Li2Zn2AsP (space group Cm), -1.2% uniaxial strain along [100]; DFT-PBEsol; energy relative to the unstrained cell 0.762 meV/atom; uniaxial stress, positive in tension -1.320 GPa
Cd2Hg2SeS2Te (space group Pm), +2% uniaxial strain along [010], other dimensions held; DFT-PBEsol; energy relative to the unstrained cell 2.527 meV/atom; uniaxial stress, positive in tension 1.429 GPa
SrCu2O2 (space group I41/amd), +1.6% uniaxial strain along [110], other dimensions held; rigid-ion Morse (force field) (remark: doubtful: it relaxed to a cell whose proportions differ from the given one's by over 8%); energy relative to the unstrained cell 0.793 meV/atom; uniaxial stress, positive in tension 1.149 GPa
Y5InN6 (space group P2/m), +0.8% biaxial strain in the (010) plane; r2SCAN+D3(BJ); energy relative to the unstrained cell 2.078 meV/atom; mean in-plane stress, positive in tension 2.902 GPa
HgZn5S4Te2 (space group R3), +3% shear strain between [11-20] and [0001]; DFT-r2SCAN; energy relative to the unstrained cell 1.458 meV/atom; shear stress 0.663 GPa
GaAl3N3As (space group Pm), +1.6% uniaxial strain along [100], other dimensions held; PET-OMat-S (machine-learned potential); energy relative to the unstrained cell 2.792 meV/atom; uniaxial stress, positive in tension 4.145 GPa
Zr2SnS2Se4 (space group P3m1), +2.4% uniaxial strain along [11-20]; rVV10; energy relative to the unstrained cell 4.298 meV/atom; uniaxial stress, positive in tension 2.224 GPa
magnesium oxide (MgO) (space group Fm-3m), +1.5% uniaxial strain along [111], other dimensions held; DFT-r2SCAN; energy relative to the unstrained cell 2.252 meV/atom; uniaxial stress, positive in tension 5.648 GPa
W2IrNi (space group Pmm2), +3% uniaxial strain along [100]; HSE12s (remark: doubtful); energy relative to the unstrained cell 17.07 meV/atom
cubic strontium titanate, +2.25% shear strain between [110] and [001]; rigid-ion Morse (force field); energy relative to the unstrained cell 2.401 meV/atom; shear stress 2.833 GPa
half-Heusler ZrRhSb, +1% biaxial strain in the (110) plane; DFT-r2SCAN; energy relative to the unstrained cell 3.148 meV/atom; mean in-plane stress, positive in tension 2.455 GPa
TiSiC2 (space group R3m), +2% biaxial strain in the (0001) plane; r2SCAN+D3(BJ); energy relative to the unstrained cell 11.83 meV/atom; mean in-plane stress, positive in tension 7.922 GPa
CsRbH2S2 (space group Pm), +1.5% biaxial strain in the (100) plane, other dimensions held; DFT-PBEsol; energy relative to the unstrained cell 1.104 meV/atom; mean in-plane stress, positive in tension 0.414 GPa
SiC (space group Imm2), +2.25% biaxial strain in the (010) plane, other dimensions held; DFT-r2SCAN; energy relative to the unstrained cell 17.07 meV/atom; mean in-plane stress, positive in tension 10.72 GPa
cubic perovskite strontium metasilicate, -1.5% uniaxial strain along [110]; DFT-PBEsol; energy relative to the unstrained cell 2.898 meV/atom; uniaxial stress, positive in tension -6.320 GPa
InGaPSb (space group Pmm2), -1.5% uniaxial strain along [100]; DFT-r2SCAN; energy relative to the unstrained cell 1.718 meV/atom; uniaxial stress, positive in tension -1.363 GPa